Compound, Case, Theory, eQV_zz/h at the ⁷⁵As nucleus [MHz], Spin density integrated over the atom's Voronoi cell [electrons]
gallium(III) arsenide (GaAs), "Ti in an interstitial position, charge +1, spin 3/2, about Td symmetry, nucleus: As with 4 Ga at 2.46 to 2.53 Å and 1 Ti at 2.85 Å, 2.85 Å from the atom with the most spin, mean of 6 alike", r²SCAN on HSE06 geometries, -11.6, 0.086